crystal; symmetry; case; method; remark; result
molybdenum phosphide; P-6m2; freestanding (11-20) thin film (t = 0.65 nm), 4 atomic layers thick, top surface covered by an ordered oxygen overlayer at 5.6 atoms nm⁻², T = 300 K, current ∥ [0001]; PBEsol + non-self-consistent spin-orbit coupling on rescaled r2SCAN geometries; "not checked against measurements; a lower magnetic state may have been missed; functionals differ widely on its moments"; "ballistic Landauer conductance per width 4.10 G₀/nm; area-normalized ballistic conductance 0.494 ×10¹⁵ S/m²; conductance per unit cross section relative to bulk in the ballistic limit 0.652; conductivity relative to bulk at the same constant relaxation time 0.352; ballistic conductance relative to the clean film along the same crystal direction 0.752"
perovskite BaZrO3 with 1 Nb for Zr and 1 N for O in 8 formula units; -; lowest arrangement found, stress-free, space group P4, pseudocubic axes a ≤ b ≤ c; r2SCAN+rVV10; not checked against measurements; "a 4.178 Å; cell length b 4.178 Å; lattice constant c 4.202 Å; formula-unit volume 73.36 Å3; mean bridging-anion bond angle between neighbouring octahedra 177.2 °"
gas-phase dissociation BMe3(PMe3) → BMe3 + PMe3; -; -; CCSD(T)//ωB97X-D3(BJ); not checked against measurements; bond dissociation energy D_0 0.74 eV
hexagonal gallium nitride; -; substitutional osmium impurity at the gallium site, +3 charge state, spin-1, near-C_3v symmetry; DD-PBE0 on HSE06 geometries; -; "total net spin on gallium atoms 0.18 electrons; total net spin on nitrogen atoms 0.74 electrons; total net spin on osmium atoms 1.08 electrons"
bare monoclinic HfO2(001); -; "surface Hf atom (bonded to 6 O; 0.8 Å below the adsorbate-free surface's top heavy atom) beside intact adsorbed SiMe2(NMe2)2, coverage 0.95 per nm²"; HSE06 ΔSCF on r2SCAN+rVV10 geometries; "its lab check passed, but had no case like this; the surface is metastable, as it has a lower form; its calibration, in a metal, may not carry over; a bond of the surface opens; less sure for a transition metal in a compound"; Hf 4f7/2 BE (vs. E_vac of the adsorbate-free surface, one-point calibration to experiment) 21.85 eV
gaseous RhH(OAc)2; -; name: bis(acetato)hydridorhodium; G0W0@ωB97X-D3(BJ)//ωB97X-D3(BJ); not checked against measurements; "binding energy of occupied level 1 counted down from the HOMO, degenerate levels counted once 9.4 eV; binding energy of occupied level 2 counted down from the HOMO, degenerate levels counted once 9.7 eV; binding energy of occupied level 3 counted down from the HOMO, degenerate levels counted once 10.9 eV; binding energy of occupied level 4 counted down from the HOMO, degenerate levels counted once 11.5 eV; binding energy of occupied level 5 counted down from the HOMO, degenerate levels counted once 12.0 eV; binding energy of occupied level 6 counted down from the HOMO, degenerate levels counted once 12.2 eV"
the reaction Al(CH3)3* → Al(CH3)2* + CH3* on Al-terminated Al3Ta(110) precovered with 3.6 N(CH3)2 per nm²; -; 1.4 nm² cell; r2SCAN+rVV10//rev-vdW-DF2; "the same calculation in rev-vdW-DF2 missed its lab check on clean surfaces' barriers; the saddle has no imaginary mode on a rigid slab; the layer rearranges into a higher form than its reference, and a lower one may exist; the barrier may be too low, as DFT didn't follow the whole path; the saddle is mainly another motion than the bond's breaking; it binds differently on the clean surface; the clean surface's value is doubtful"; TS energy shift, covered minus clean surface, gas-referenced 1.20 eV
a (110) superlattice of perovskite BaTiO3 and BaSnO3; -; 2 and 2 cation planes in turn, stress-free, space group Pma2, pseudocubic axes a ≤ b; r2SCAN+rVV10; "not checked against measurements; the cell is polar, so this may be a frozen ferroelectric's response"; ionic polarization calculated from formal charges 12.2 μC/cm²
bare CoSi2(111), ending in a Si-Co-Si trilayer; -; "Cl atom (in Cl2Ga; bonded to Ga) of reacted GaCl3 (split into Cl2Ga (on Co and Si) and Cl (on Co and Si)), coverage 0.91 per nm²"; PBEsol ΔSCF on r2SCAN+rVV10 geometries; "its lab check passed, but had no case like this; other products may be lower"; Cl 2p3/2 core-level binding energy (CLBE, Fermi-level reference, aligned to one measured peak) 198.69 eV
niobium; Im-3m; freestanding (111) thin film (t = 1.82 nm), 19-layer slab at 300 K, current in the [1-21] direction; r²SCAN; "not checked against measurements; magnetic here, unlike the bulk, perhaps spuriously; functionals differ widely on its moments"; "ballistic Landauer conductance per width 14.0 G₀/nm; area-normalized ballistic conductance 0.596 ×10¹⁵ S/m²; conductance per unit cross section relative to bulk in the ballistic limit 0.321; conductivity relative to bulk at the same constant relaxation time 0.150; majority-spin ballistic conductance fraction G_maj/(G_maj + G_min) 50 %"
diamond cubic Si; Fd-3m; N on Si's site next to S on Si's site, net spin 0 μB at charge +1 and 1 μB at charge 0; HISS; "depends on the cell's size; such values missed their lab check"; full width at half maximum of the emission band at 0 K for hole capture at charge 0 0.06 eV
HCHO* dissociation to CH2* + O* on CO/Rh(111) with 9.9 CO species/nm²; -; 1.01 nm² surface supercell; harmonic transition-state theory on rev-vdW-DF2; this method missed its lab check on clean surfaces' barriers; "log10 k_fwd (s⁻¹) at 200 °C -3.3; log10 k_fwd (s⁻¹) at 300 °C -0.6; log10 k_fwd (s⁻¹) at 400 °C 1.3; log₁₀(k_−1/s⁻¹), reverse step, per site with θ = 1 for each reacting adsorbate, T = 300 °C 2.9; log10 γ (reaction probability per gas-phase collision with the surface, no blocking by the layer, 300 °C) -11.1"
an SnS-type monolayer of Sn2SeTe (Sn and Se above, Sn and Te below); -; second-lowest form kept from a search in a 2×2 cell, on the polar form's lattice, space group Cm; r2SCAN+rVV10; "not checked against measurements; only roughly relaxed, and may have returned to the polar or another known form"; "E − E_polar 31.00 meV per 4-atom cell; unsigned electrostatic potential step across it 0.01 V; thickness d (outermost atomic plane to outermost atomic plane) 2.89 Å"
isolated Ta adatom on Pt(111) at an A step (square microfacet); -; -; transition-state theory on RPBE with PBEsol's prefactor; "the same calculation in r2SCAN+rVV10 missed its lab check on barriers; the adatom is metastable, as it's lower once it enters or rearranges the surface; the prefactor is assumed, and may be tenfold off; only a scale, as the barrier is under 3 kT"; "interlayer mass-transport rate per path, exchange mechanism, downward, at 25 °C 2e+12 s⁻¹; interlayer mass-transport rate per path, exchange mechanism, downward, at 100 °C 2.2e+12 s⁻¹; interlayer mass-transport rate per path, exchange mechanism, downward, at 250 °C 2.4e+12 s⁻¹; interlayer mass-transport rate per path, exchange mechanism, downward, at 400 °C 2.5e+12 s⁻¹"
4H-silicon carbide; P63mc; carbon-on-silicon antisite adjacent to a substitutional fluorine impurity at the carbon site, at the h site of Si and the k site of C, spin moment 1 μB in charge state 0 and 0 μB in charge state -1; HSE06 + one-dimensional multiphonon theory; "from an extrapolated curve; other routes probably dominate; such values missed their lab check badly, and real capture can be far faster"; "direct multiphonon-emission cross section for valence-band hole capture at 300 K, q = -1 1.1e-23 cm²; direct multiphonon-emission cross section for valence-band hole capture at 150 K, q = -1 3.1e-24 cm²; direct multiphonon-emission cross section for valence-band hole capture at 450 K, q = -1 8.1e-23 cm²; hole trapping coefficient at 300 K via direct multiphonon emission, trap charge state -1 prior to capture 1e-16 cm³/s; activation energy of the hole capture cross section near 300 K for charge state -1 0.10 eV"
gaseous Cr(CO)4(NH3); -; name: amminetetracarbonylchromium; ωB97X-D3(BJ); -; ZPVE 1.967 eV
non-crystalline Ga-Zn oxide of metal composition Ga:Zn = 1:5; -; "O atom (of a hydroxyl; neighbours Ga at 1.91 Å (which has 4 O), Zn at 2.08 Å (4 O), Zn at 2.18 Å (5 O); H at 0.971 Å; 0.97 Å from the defect) at interstitial H (charge -1; as a hydroxyl; nearest metals Ga at 2.4 Å, Zn at 2.6 Å, Zn at 2.7 Å, Zn at 2.8 Å and Zn at 2.8 Å)"; LAK ΔSCF on r2SCAN geometries; "a learned potential made the glass; metals trap two of the electrons, and in HSE06 such forms are almost never as stable as charge +1; includes a lasting rearrangement of the glass; without the cell's charged background, about 0.2 eV higher per unit of positive charge"; ΔBE(O 1s) relative to the O mean in the defect-free film 1.95 eV
amorphous mixed oxide of indium, gallium and zinc in the atomic proportions 4:1:1; -; "In atom (with a share of the trapped electrons; neighbours O at 2.05, 2.09, 2.41 and 2.50 Å; nearest metal In at 2.86 Å; 4.44 Å from the defect) at interstitial H (charge -1; as a hydroxyl; nearest metals Zn at 2.4 Å, In at 2.6 Å, In at 2.7 Å, In at 3.0 Å and In at 3.3 Å)"; HSE06 ΔSCF on r2SCAN geometries; "not checked against measurements; a learned potential made the glass; metals trap two of the electrons, and in HSE06 such forms are almost never as stable as charge +1; includes a lasting rearrangement of the glass; without the cell's charged background, about 0.2 eV higher per unit of positive charge"; ΔBE(In 3d) relative to the In mean in the defect-free film -0.55 eV
the gas-phase protolysis MoOCl3 + (CH3)3CNH2 → MoO((CH3)3CNH)Cl2 + HCl; -; -; ωB97M-V//ωB97X-D3(BJ); -; "Eckart tunnelling factor κ at 100 °C for the highest TS 1.1; Eckart tunnelling factor κ at 200 °C for the highest TS 1; Eckart tunnelling factor κ at 300 °C for the highest TS 1; Eckart tunnelling factor κ at 400 °C for the highest TS 1"
zinc-blende indium phosphide; F-43m; interstitial antimony (Sb_{i}) diffusion, path: the lowest for long-range travel, charge +3; r²SCAN; "a rival form or path lies close; this method missed its lab check"; "migration barrier at a hydrostatic volumetric strain of -1.5% 0.814 eV; migration barrier at a hydrostatic volumetric strain of +1.5% 0.845 eV; minimum hopping barrier among orientations at ε_biaxial = -2% in the (001) plane 0.720 eV; minimum hopping barrier among orientations at ε_biaxial = +2% in the (001) plane 0.795 eV; minimum hopping barrier among orientations at ε = -1% under uniaxial stress σ ∥ [110] 0.777 eV; minimum hopping barrier among orientations at ε = +1% under uniaxial stress σ ∥ [110] 0.788 eV"
elementary step SiH3Cl* → SiH3* + Cl* on the Co/Si-terminated CoSi(100) surface precovered by 0.6 iPr-dad nm⁻²; -; 1.56 nm² cell, iPr-dad: 1,4-diisopropyl-1,4-diazabutadiene; optB88-vdW//rev-vdW-DF2; "not checked against measurements; it may split as it lands"; energy change of the surface reaction, each species adsorbed on its own -0.14 eV
monoclinic gallium(III) oxide; -; substitutional carbon impurity at the oxygen site adjacent to a substitutional lithium impurity at the gallium site, charge +2, at a 6-fold site of Ga, 3-fold site of O and a 4-fold site of O, C1 symmetry, local vibrational mode: the 3rd highest of 3; PBEsol at r2SCAN's lattice; "its lab check passed, but had no case like this; the structure may be metastable in r2SCAN; may lie within the host's longitudinal optical band"; harmonic wavenumber ν̃ 797 cm-1
hydrogen interstitial (H_i) in a-In-Ga-Zn-O with In:Ga:Zn = 5:1:6; -; model 2 (162 atoms/cell), Fermi level at EC, reservoir ½H2; HSE06; "a learned potential made the glass; the activation energy is too high, to judge by measurements"; ΔEf(min) + ΔEm(long-range) for charge state +1 -0.18 eV
uncovered (110) face of molybdenum; -; "surface Mo atom (bonded to 10 Mo, and to Se of the adsorbate; 0.1 Å above the adsorbate-free surface's top heavy atom; one of 2 alike) beside intact adsorbed H2Se, surface coverage 0.89 nm⁻²"; r2SCAN on r2SCAN+rVV10 geometries; at best metastable, as a reacted form is lower; "ground-state partial charge on Mo from Bader analysis 0.06 e; QTAIM charge of Mo in the presence of the core hole, including the hole's charge -0.38 e"
hafnium nitride; Fm-3m; germanium diffusion by exchange with a vacancy, replacing hafnium, with a hafnium-site vacancy as its partner; optB86b-vdW on r2SCAN geometries; "not checked against measurements; activation energies built on it missed their lab check"; "barrier to long-range 3D migration 3.38 eV; highest transition-state energy among the impurity hops, referenced to the ground-state impurity–vacancy complex 1.02 eV"
nickel monosilicide; Pnma; freestanding (010) thin film (t = 3 nm), thickness: 18 atomic layers, top-side adsorbate: ordered H at 3.5 atoms/nm², temperature: 300 K, transport direction: [100], partitioning: atomic-sphere projection; r²SCAN; -; "fraction of the ballistic conductance carried by the adsorbed H atoms 0.1 %; proportion of the total ballistic conductance G_bal on the Ni and Si atoms of plane 1 from the top 6.2 %; proportion of the total ballistic conductance G_bal on the Ni and Si atoms of plane 2 from the top 4.9 %; proportion of the total ballistic conductance G_bal on the Ni and Si atoms of plane 3 from the top 5.1 %; proportion of the total ballistic conductance G_bal on the Ni and Si atoms of plane 4 from the top 5.1 %; proportion of the total ballistic conductance G_bal on the Ni and Si atoms of plane 5 from the top 5.2 %"
H at an interstitial site near the interface between (001)-oriented bixbyite In2O3 and an amorphous Al2O3 overlayer; -; 1.2 Å into the amorphous Al2O3 from interface 1, bonded to 1 O at charge +1, bonded to 2 In at charge -1, Fermi level at the VBM of bixbyite In2O3, against H2 molecules; r²SCAN; "one site in one model; its depth differs with its charge; not checked against measurements"; formation energy of the defect with charge q = -1 3.32 eV
cubic scandia; -; substitutional magnesium impurity at the scandium site adjacent to the hydrogen interstitial, charge 0, C1 symmetry, local vibrational mode: the 3rd highest of 3, a bend or wag of H across its bond to O; r²SCAN; -; harmonic wavenumber ν̃ 948 cm-1
intermediate of the gas-phase ligand swap NbBr5 + Al(N(CH3)2)3 → Nb(N(CH3)2)Br4 + Al(N(CH3)2)2Br; -; singlet spin state, old bonds retained alongside the new; PW6B95-D3(BJ)//ωB97X-D3(BJ); not checked against measurements; relative enthalpy at 298 K (vs. separated reactants) -138.4 kJ mol⁻¹
restructured bare (0001)-oriented beta-Si3N4 surface after exchanging 1.3 × 10¹⁴ N atoms/cm² for 3 Br apiece; -; surface unit cell of 1.50 nm²; r2SCAN+rVV10; a rebuilt layer, which a real surface needn't reach; "VBM of the upper half of the slab vs. vacuum -6.74 eV; lowest unoccupied eigenvalue of the upper half of the slab, aligned to the vacuum level -3.41 eV"
amorphous mixed oxide of indium, gallium and zinc in the atomic proportions 1:3:6; -; "O atom (bonded to 1 Ga and 2 Zn; 3.65 Å from the defect) at an O vacancy holding one H (charge -1; as H on metal; the missing O was bonded to 1 Ga and 3 Zn; nearest metals Zn at 1.5 Å, Ga at 1.7 Å, Zn at 2.0 Å, Zn at 2.3 Å and Ga at 3.5 Å)"; LAK on r2SCAN geometries; "such values missed their lab check; a learned potential made the glass; metals trap two of the electrons, and in HSE06 such forms are almost never as stable as charge +1"; C_Q (e²qQ/h) of ¹⁷O 4.01 MHz
PtAl2; Fm-3m; interstitial F, under 1 bar of F2, if no compound forms; r2SCAN+rVV10 on rescaled r2SCAN geometries; "not checked against measurements; the lowest interstitial has a host atom off its site, which may take a high barrier to reach; in the undisturbed crystal it would dissolve less, bind to vacancies more strongly and perhaps move faster; beyond the dilute limit, so only a formal value"; "log₁₀ solubility of F (F/host atomic ratio) at 100 °C 29.8; log₁₀ solubility of F (F/host atomic ratio) at 400 °C 15.2; log₁₀ solubility of F (F/host atomic ratio) at 800 °C 8.5"